With HSE06, we obtain for a defect pair of a B substitutional on Si and the H interstitial in HfSiO4 (#141) (charge +1, spin 1/2, about C1 symmetry, nucleus: O with 1 Si at 1.63 Å and 2 Hf at 2.09 to 2.33 Å, 2.87 Å from the atom with the most spin) (remark: the sign means little, as η is near 1) a ¹⁷O quadrupole coupling constant of -2.76 MHz and an EFG asymmetry parameter η of 0.98. With r²SCAN ΔSCF on r²SCAN+rVV10 geometries, we obtain for a surface Al atom (bonded to 3 N, and to O of the adsorbate; level with the adsorbate-free surface's top heavy atom; Al-N 1.79 to 1.87 Å, Al-adsorbate O 2.02 Å; one of 2 alike) beside reacted dicobalt hexacarbonyl tert-butylacetylene (rearranged) on bare AlN(10-10) (coverage 0.59 per nm²) (remark: its lab check passed, but had no case like this; other products may be lower) a XPS chemical shift of Al 2p3/2 from the substrate component of 0.74 eV, a ΔBE_initial(Al 2p3/2) vs. substrate peak of 0.63 eV and a core-hole screening contribution to the Al 2p3/2 BE shift relative to the substrate signal of 0.11 eV. With r²SCAN+rVV10, we obtain for the short-circuited WN/wz-Al0.86B0.14N/WN heterostructure (N-terminated electrodes, all layers (0001)-oriented) (abrupt-interface single-domain slab with 8 cation planes, minority cations forming ordered zigzag chains, film lattice imposed in plane on NiAs-type WN) (remark: not checked against measurements; the electrode is strained by up to 5.5%; an electrode reconstructed) an out-of-plane electric field in the film (negative when opposite to the polarization) of 3.0 MV/cm. Calculations on an O vacancy (charge 0; 3.1 Å into the amorphous SiO2 from the interface; nearest its centre are Si at 1.3 Å, Si at 1.4 Å and O at 2.3 Å) in a stack of a-Al2O3/a-SiO2 stack with PBEsol on HSE06 geometries (remark: atoms' shifts narrowly missed their lab check; one small model of the interface) yield an initial-state O 1s XPS shift produced by the defect at a single atomic site 2.7 Å from its center of -0.08 eV, an initial-state Si 2p XPS shift produced by the defect at a single atomic site 3.2 Å from its center of 0.01 eV, an initial-state O 1s XPS shift produced by the defect at a single atomic site 3.4 Å from its center of -0.04 eV, an initial-state O 1s XPS shift produced by the defect at a single atomic site 3.5 Å from its center of 0.07 eV, an initial-state O 1s XPS shift produced by the defect at a single atomic site 3.6 Å from its center of -0.07 eV and a defect-induced Al 2p XPS binding energy shift in the initial-state approximation, averaged over 2 atoms located 3.8 Å from the center of the defect of 0.01 eV. Calculations on a Cl atom (in Cl4Ta; bonded to Ta, and to Hf of the surface) of the adsorbed product of the step O-H* + TaCl5 → O-TaCl4* + HCl on surface-hydroxylated m-HfO2(001) (7.6 OH_br/nm²) (at a coverage of 0.95/nm²) with HSE06 ΔSCF on r²SCAN+rVV10 geometries (remark: not checked against measurements; the product may have lower forms) yield a core-level Cl 2p3/2 binding-energy shift relative to Cl bonded to Ta in gaseous TaCl5, a mean over 5 such atoms of -2.06 eV. Calculations on a Ga atom (bonded to 6 O; 3.46 Å from the defect) at an O vacancy holding one H (charge -1; as H on metal; the missing O was bonded to 2 Ga and 1 Zn; nearest metals Zn at 1.8 Å, Ga at 1.9 Å, Ga at 2.1 Å, Zn at 2.7 Å and Ga at 3.4 Å) in amorphous GaZnO_x (Ga/Zn = 1/2) with r2SCAN (remark: such values missed their lab check; a learned potential made the glass; metals trap two of the electrons, and in HSE06 such forms are almost never as stable as charge +1) yield a ⁷¹Ga quadrupolar coupling constant C_Q of -14.8 MHz and an EFG asymmetry parameter η of 0.60. With RPBE on r²SCAN geometries, we obtain for a Hf substitutional on Zr in ZrSi2 (#63) (remark: not checked against measurements) a dissolution energy of Hf with elemental bulk Hf and Zr as reference states of 0.31 eV. Calculations on HCHO* → CH2* + O* on Rh(111) precovered with 3.0 CH2CHCH2/nm² (1.01 nm² of surface per periodic cell) with harmonic transition-state theory on RPBE//rev-vdW-DF2 yield a 200 °C forward rate constant, log10(k/s⁻¹) of 1.4, a 300 °C forward rate constant, log10(k/s⁻¹) of 3.5, a 400 °C forward rate constant, log10(k/s⁻¹) of 5.0 and a log₁₀(k_−1/s⁻¹), reverse step, per site with θ = 1 for each reacting adsorbate, T = 300 °C of 2.4. With r²SCAN with HSE06 band edges, we obtain for a Rh substitutional on Hf in ordered Hf0.5Zr0.5O2 (#2) (ordered phase of the alloy) a ZPL energy for electron capture by the 0 charge state of 3.41 eV, a Franck–Condon shift for electron capture at charge 0 of 0.75 eV, an average phonon energy for electron capture in charge state 0 of 67 meV, a lower bound on the HR factor for electron capture at charge 0 of 11.3, a configuration-coordinate crossing-point barrier for electron capture by the 0 charge state of 2.34 eV and a 300 K emission peak width (FWHM) for capture of a CBM electron by the 0 charge state of 0.57 eV. With non-spin-polarized r²SCAN+rVV10//rev-vdW-DF2 in VASP, we obtain for the reaction cyclo[C(CH3)N(CH3)SiN(CH3)]* → SiN(C(CH3)(NCH3))(CH3)* on NiSi(010) (remark: the same calculation in rev-vdW-DF2 missed its lab check; these minima needn't be the lowest) an E_TS − E_min, with min the local minimum just before the transition state of 0.197 eV and an E_a,rev from the local minimum directly following the TS of 0.073 eV. With rev-vdW-DF2, we obtain for the band of the umbrella of SiH3 bonded to O (one mode per cell) at the reacting site after the step O-H* + SiH3(NiPr2) → O-SiH3* + HNiPr2 on amorphous SiO2 surface model (OH coverage = 4.1 nm⁻²) (cell covering 1.5 square nanometres) (remark: not checked against measurements; one small patch, and a learned potential made the glass; the product may have lower forms) an IR band intensity per simulation cell (electric field along the surface normal) of 2.1 km/mol. With harmonic transition-state theory on r²SCAN+rVV10//rev-vdW-DF2, we obtain for the reaction H2O* → OH* + H* on Mo(321) precovered with 2.4 (Cp) per nm² (1.67 nm² cell) (remark: the same calculation in rev-vdW-DF2 missed its lab check on clean surfaces' barriers; the layer rearranges into a lower form than its reference; the layer has a lower arrangement that the search missed) a log₁₀(k_−1/s⁻¹), reverse step, per site with θ = 1 for each reacting adsorbate, T = 300 °C of -5.9. With a mean-field microkinetic model on optB88-vdW//rev-vdW-DF2 (worse than guessing on published processes), we obtain for thermal-mode ALD Ni on Ni(111) (precursor: Ni(CH2CHCH2)2, co-reactant: O3) (doses: 10 Pa for 2 s then 100 Pa for 10 s, with 5 s purges) (remark: this model missed its lab check; the growth of metal is probably false, as such processes give oxides; the model has no sink for the precursor's carbon, so any that stays limits growth; saturation is unsure, as dense layers rebuild the surface; no growth of Ni, with solid NiO favoured; that may be false, as this functional puts deposition too far uphill) a net Ni loading per cycle at T = 100 °C of 0.00 atoms/nm². With HSE06, we obtain for a P vacancy near the interface of pseudomorphic In0.5Ga0.5P on GaAs(001) (6.3 Å into the In0.5Ga0.5P from interface 1, at a site bonded to 2 Ga + 2 In) (remark: one site in one model; a metastable level; this method missed its lab check) an optical (vertical) defect level for charge +1 → 0, referenced to the valence band edge of GaAs of 1.31 eV, an energy gained by relaxing the defect in charge state 0 from the geometry of charge state +1 of 0.47 eV, an optical (vertical) defect level for charge 0 → +1, referenced to the valence band edge of GaAs of 0.44 eV, an energy gained by relaxing the defect in charge state +1 from the geometry of charge state 0 of 0.40 eV and a configuration coordinate displacement ΔQ for the +1/0 transition of 5.2 amu^½ Å. With DLPNO-CCSD(T)/CBS//B3LYP-D4 plus ωB97M-V/SMD solvation, we obtain for the aqueous reaction of H3PO4 with SiF3–NHSiH3 (a molecular model of silicon nitride) to cleave the Si–N linkage (1 more explicit water molecule(s), etchant 1 M, non-lowest associative channel) (remark: this method missed its lab check; ωB97M-V's Si-N barriers are far below those from measured etch rates) a Gibbs free energy barrier at 25 °C (largest rise from the reactants or any preceding minimum) of 43.8 kJ/mol. With LAK on r²SCAN geometries, we obtain for an O atom (bonded to 1 In and 2 Ga; 3.81 Å from the defect) at interstitial H (charge -1; as H on metal; nearest metals Zn at 1.7 Å, Ga at 1.8 Å, In at 2.6 Å, Ga at 3.0 Å and Zn at 3.0 Å) in amorphous In-Ga-Zn oxide (In:Ga:Zn = 2:1:3) (remark: such values missed their lab check; a learned potential made the glass; usually not the lowest form at this charge) a ¹⁷O quadrupole coupling constant (C_Q) of 4.32 MHz. With optB86b-vdW on r²SCAN geometries, we obtain for Ge diffusion by exchange with a vacancy in VN (#187) (replacing vanadium, with a vanadium-site vacancy as its partner) (remark: the same calculation in r2SCAN missed its lab check; a structure wasn't relaxed in its final electronic state) an activation energy for diffusion with a frozen-in vacancy concentration of 2.28 eV. With transition-state theory on HSE06-D3(BJ)//r²SCAN+rVV10 with a ωB97M-V cluster correction, we obtain for the etch step (*N)2(*NH)Si(OH) + H2O(g) + H2O(g) → (*N)2Si(OH)2···*NH2 + H2O(g) (H2O adding across the Si-N back bond (to *NH), with a second H2O as the proton's relay) on β-phase Si3N4 (0001) surface functionalized with OH at 6.0 groups/nm² and NH at 6.0 groups/nm² (computational cell spanning 1.50 nm² in the surface plane) (remark: r2SCAN+rVV10 missed its lab check on barriers; a higher saddle may lie on the way; the surface is metastable, as it has a lower form) a base-10 logarithm of the first-order rate constant in s⁻¹ for reaction of the adsorbed reactant at 25 °C of -38.2, a base-10 logarithm of the first-order rate constant in s⁻¹ for reaction of the adsorbed reactant at 250 °C of -16.9 and a base-10 logarithm of the first-order rate constant in s⁻¹ for reaction of the adsorbed reactant at 600 °C of -5.6. Calculations on V on Ru's site at the antiphase boundary on (110) in RuAl (Pm-3m) (with a shift of 1/2[1-11], after sliding sideways from the ideal structure) with PBEsol on r²SCAN geometries (remark: not checked against measurements; the guest's magnetic state differs between sites; this method finds another magnetic state) yield a segregation energy at the site closest to the fault plane (negative = bound) of -0.232 eV. Calculations on a HfS2/CuInP2Se6 heterostructure (monolayer on polar monolayer) (commensurate √3×√3/1×1 stack, 30° relative rotation, matching strain applied to the polar layer, its dipole moment directed away from HfS2, which faces its copper-free side) with r²SCAN+rVV10 (remark: not checked against measurements) yield a VB offset (positive when the HfS2 edge lies above the polar layer's) of -0.881 eV, an E_VBM(HfS2) − E_vac(below the polar layer) of -6.302 eV, a conduction band edge difference (HfS2 minus polar layer) of -0.787 eV and an E_CB of HfS2 on the vacuum scale (zero in the vacuum beneath the polar layer) of -4.686 eV. Calculations on an O atom (bonded to 3 Ga; 2.86 Å from the defect) at interstitial H (charge -1; as H on metal; nearest metals Zn at 1.6 Å, Ga at 1.7 Å, Ga at 3.0 Å, Ga at 3.1 Å and Ga at 3.6 Å) in amorphous GaZnO_x (Ga/Zn = 5/1) with LAK on r²SCAN geometries (remark: such values missed their lab check; a learned potential made the glass; usually not the lowest form at this charge) yield a ¹⁷O quadrupole coupling constant (C_Q) of 5.26 MHz. With RPBE//rev-vdW-DF2, we obtain for the reaction Al(EtCp)* → Al* + (EtCp)* on Al-terminated Ni2Al3(10-11) (remark: DFT didn't follow the whole path) a barrier height from the adsorbed reactant to the transition state of 1.20 eV and a transition-state level on the energy profile, with the gas-phase reactant as zero of -0.06 eV. Calculations on a three-N-backbonded Si dangling bond plus SH near the interface between Si3N4 and the polar faces of GaN (depth 5.1 Å in a-Si3N4 from interface 2 with the N face (000-1) of GaN) with HSE06 (remark: one site in one model; the defect moves or rebonds away from this site) yield a total spin moment in charge state +1 of 1 Bohr magnetons and a largest Hirshfeld atomic magnetic moment, on N, in charge state +1 of 0.66 Bohr magnetons. With PBEsol, we obtain for amorphous-phase Ti36Al24C40 (structure obtained by quenching the liquid) (remark: some light atoms bonded to each other; not fully relaxed; a learned potential made the glass) a typical d_NN(Al–Al) of 2.68 angstrom, a typical Al-to-nearest-Ti distance of 2.67 angstrom, a typical Al-to-nearest-C distance of 2.02 angstrom, a typical d_NN(Ti–Ti) of 2.81 angstrom, a typical Ti-to-nearest-C distance of 2.07 angstrom and a typical d_NN(C–C) of 2.64 angstrom.